Computed values

gaseous TaF5(PMe3), name: pentafluoro(trimethylphosphine)tantalum; ωB97X-D3(BJ); ∠(F–Ta–P)_max 178 degrees